First-principles data

| formula | symmetry | case | theory | result |
|---|---|---|---|---|
| diruthenium phosphide (111) | #225 | film thickness 12.7 Å | DFT (PBEsol) | surface energy σ 2.08 J/m2 |
| Mg2PtO4 | Imma | Ag substituting for Mg (4-fold site), 1 in 8 | DFT-LDA | ΔE_sub 6.07 eV |